{"compound": "3C-SiC", "space_group": "F-43m", "system": "Sc on Si's site, charge -1, no free-carrier scattering, 1e20 defects/cm³", "method": "r2SCAN + T-matrix and Boltzmann transport", "remark": "this method missed its lab check on dopants that give free carriers; the defect's scattering is probably a little low", "mean phonon relaxation rate due to defect scattering at 2 THz [ns⁻¹]": 0.23, "mean phonon relaxation rate due to defect scattering at 3 THz [ns⁻¹]": 1.5, "mean phonon relaxation rate due to defect scattering at 4 THz [ns⁻¹]": 8.1, "mean phonon relaxation rate due to defect scattering at 6 THz [ns⁻¹]": 270, "mean phonon relaxation rate due to defect scattering at 8 THz [ns⁻¹]": 130, "mean phonon relaxation rate due to defect scattering at 12 THz [ns⁻¹]": 54}